Calculations on As₆B₅In (Amm2, orthorhombic) (at 1.5 GPa) with rev-vdW-DF2 yield a DOS within ~0.4 eV of EF of 0.103 states/eV per atom.

Calculations on O₃SnSr (Cmcm, orthorhombic) with PBE yield a density ρ of 6.138 g/cc, an average nearest-neighbor distance ⟨dNN⟩ of 2.197 Å, an a of 3.235 Å, a lattice constant b of 10.92 Å, a c of 7.793 Å and a minimum distance from Sn to any other atom of 2.088 Å. Experiment gives O3SnSr (perovskite, Pnma) a density of 6.434 g/cm³ (from unit-cell volume).

With PBEsol, we obtain for IrLi₂O₆Re (R3, rhombohedral) (-1% biaxial strain in the (0001) plane) a perpendicular strain ε⊥ along the (0001) normal of 1.121 %.

Calculations on Fe2P-type BaCl₂ with SevenNet-l3i5+D3(BJ) (machine-learned potential) yield a lowest optical phonon frequency at Γ (imaginary shown as negative) of 37.45 1/cm.

With PBE, we obtain for BiGeS₄Sb (I4̄m2, tetragonal) a density ρ of 5.175 g/cc, an average nearest-neighbor distance ⟨dNN⟩ of 2.716 Å, an a of 5.561 Å, a c of 11.03 Å and an average distance from the S site to its first coordination shell of 2.770 Å.

With PBE, we obtain for Lu2FeGa8 (P4/mmm) a DOS within ~0.4 eV of EF of 0.413 states/eV per atom.

Calculations on a nanosheet of PtS₄Zr with PBE yield an electron affinity of 5.22 eV.

Calculations on Hf₃N₈Sn₃ (R3̄m, rhombohedral) with PBEsol yield a density ρ of 9.066 g/cc, an average nearest-neighbor distance ⟨dNN⟩ of 2.114 Å, an a of 6.395 Å, a c of 15.57 Å and an average distance from the Sn site to its first coordination shell of 2.138 Å.

With PBEsol, we obtain for Al₂HfO₆Sr (R32, rhombohedral) (at 1.5 GPa) an a of 5.241 Å, a c of 12.68 Å, a density ρ of 6.870 g/cc, an average nearest-neighbor distance ⟨dNN⟩ of 1.948 Å, a shortest O–neighbor distance in the first coordination shell of 1.848 Å and a maximum distance from O to its first-shell neighbors of 2.049 Å.

With PBE, we obtain for ordered Ta₀.₅Nb₀.₅B (Pm, monoclinic) a DOS within ~0.4 eV of EF of 0.216 states/eV per atom.

With revPBE, we obtain for HgPd (P4/mmm, tetragonal) (on the lattice of PdZn) a DOS within ~0.2 eV of EF of 0.294 states/eV per atom and an average vF of 9.283 10⁵ m/s.

With LAK, we obtain for PbCP₂H₅I₃ (Amm2, orthorhombic) (remark: doubtful: it includes the strain energy of another functional's geometry) an E_form of -0.13 eV atom⁻¹.